crystal & case & theory & remark & result \\
\hline
loss of F from Al(CH3CH(CH2)CH3)F* forming Al(CH3CH(CH2)CH3)* and F* over Ni2Al3(10-11) (Al-terminated) & - & r²SCAN+rVV10//rev-vdW-DF2 & this method puts whole depositions too far uphill & reaction energy with each species adsorbed separately -0.28 eV \\
low-cristobalite SiO2(101) with 4.9 single silanol groups per square nanometre & reaction O-H* + Co(acac)3 → O-Co(acac)2* + Hacac (first ligand exchange), cell cross-section 1.63 nm² parallel to the surface & RPBE//r²SCAN+rVV10 & not checked against measurements; a structure isn't fully relaxed & reaction energy from separated reactants to separated products, best site found 1.14 eV \\
clean (111) surface of rhodium & etch step CCl4(g) → CCl3 (on 2 Rh) + Cl (on 3 Rh), where the CCl3 is held only through its Cl, with no bond from its C to the surface (CCl4 breaking its C-Cl bond), simulation cell with a 0.99 nm² cross-section parallel to the surface & rev-vdW-DF2//r²SCAN+rVV10 & not checked against measurements; a far lower form of the product probably exists; its electronic state is in doubt; r2SCAN+rVV10's magnetism here may be an artefact & product energy with respect to the separated reactants -1.23 eV \\
reaction AlH2(acac)* → AlH(acac)* + H* on Al-terminated NiAl(100) & acac: acetylacetonate & optB88-vdW//rev-vdW-DF2 & this method puts whole depositions too far uphill; a bond is so stretched that an adsorbate may be little more than its pieces & reaction energy with each species adsorbed separately -0.01 eV \\
(100) surface of HfF4 & ligand transfer F* + BCl3 → Cl* + BFCl2, which hands Cl to a top Hf atom (originally bonded to 6 F; already with 2 Cl in place of as many F), simulation cell with a 1.52 nm² cross-section parallel to the surface & rev-vdW-DF2//r²SCAN+rVV10 & not checked against measurements; other bonds change too & reaction energy at infinite separation of both reactants and products 0.33 eV; reaction energy before product desorption, relative to the separated reactants -0.16 eV; product desorption energy 0.49 eV \\
amorphous LaAlO3 & reaction Al-O + H2S → Al-SH + H-O of one molecule with one Al-O bond, mean over 3 typical bonds & r²SCAN on r²SCAN+rVV10 geometries & the same calculation in r2SCAN+rVV10 missed its lab check on reaction energies; a learned potential made the glass; the search is unsure in glasses with a metal; many such bonds gave no path; at some sites the attacked bond doesn't fully break; at some sites it includes a lasting rearrangement of the glass & ΔE_rxn (vs. free molecule + empty glass, negative = favourable) 2.38 eV \\
Si3H8* → SiH3SiH2* + SiH3* on Cp-precovered (1.9 nm⁻²) Co/Si-terminated CoSi(100) & 1.56 nm² of surface per periodic cell & RPBE//rev-vdW-DF2 & not checked against measurements; an adsorbate has partly split; an adsorbed state may be short-lived; it may split as it lands & reaction energy with each species adsorbed separately -0.90 eV \\
hydroxyl-covered (0001) face of hexagonal La2O3 with an areal density of 10.0 OH nm⁻² & reaction O-H* + O-AlCl2* → (O)2AlCl* + HCl (later ligand exchange; following O-H* + AlCl3 → O-AlCl2* + HCl; the grafted Al is bonded to one O and one OH of the surface), cell cross-section 1.20 nm² parallel to the surface & rev-vdW-DF2//r²SCAN+rVV10 & not checked against measurements; the initial surface has a lower form & energy of reaction to the separated products 1.43 eV \\
organosilicate glass (SiCOH) with one methyl group to each Si (modelled as Si22C22O33H66) & reaction Si-O + CH3OH → Si-OCH3 + H-O of one molecule with one Si-O bond, at one 1.62 Å bond picked as typical, with the attacked Si bonded to 3 O and 1 C, and the leaving O to 2 Si at an angle of 132° to the bond & r²SCAN+rVV10 & this method missed its lab check on reaction energies; the glass is a bond-switching model & ΔE_rxn (vs. free molecule + empty glass, negative = favourable) 0.24 eV \\
reaction of adsorbed Hf(NH3)F4 to give adsorbed Hf(NH2)(HF)F3 on a slab of HfN(100) terminated by Hf/N & - & RPBE//rev-vdW-DF2 & this method puts whole depositions too far uphill & reaction energy with each species adsorbed separately 1.46 eV \\
the reaction AlH(N(CH3)2)2* → AlH(N(CH3)2)* + N(CH3)2* on Al/Cu-terminated θ-CuAl2(101) & - & optB88-vdW//rev-vdW-DF2 & this method puts whole depositions too far uphill & reaction energy with each species adsorbed separately 0.19 eV \\
reaction TiI* → Ti* + I* on Al-terminated Al3Ti(110) precovered with 5.7 Al(CH3) per nm² & 1.4 nm² of surface per periodic cell & rev-vdW-DF2 & this method puts whole depositions too far uphill; the layer rearranges into a lower form than its reference; the layer has a lower arrangement that the search missed; the search may have missed a lower arrangement of the layer & reaction energy with each species adsorbed separately 0.25 eV \\